* C2H6IAs in Pbca: r2SCAN+D3(BJ)-ATM average volume per atom 14.1 A^3/atom
* FeSi-type AlPt, uniaxial strain ε = +1% along [110]: MEAM (force field) average volume per atom 14.5 A^3/atom